CdRuNiPb (F-43m); DFT (PBEsol); formation energy: 0.32 eV/atom
Ba3Sn2O7 (Cmmm); r2SCAN meta-GGA; static dielectric constant: 21.2